{"compound": "GaGeTaO₆", "space_group": "No. 102", "system": "at 7.5 GPa", "method": "DFT (PBE)", "electron effective mass [m0]": 0.67}
{"compound": "CrCoO3", "space_group": "R3c", "method": "DFT (PBE)", "remark": "not the ground state; doubtful", "electron effective mass [m0]": 4.16}
{"compound": "Cu₃TeS₃Cl", "space_group": "No. 160", "system": "-1.6% biaxial strain in the (10-10) plane", "method": "DFT (PBE)", "electron effective mass [m0]": 0.37}
{"compound": "AlScN₂", "space_group": "No. 166", "system": "+2% biaxial strain in the (11-20) plane", "method": "PW91", "electron effective mass [m0]": 0.40}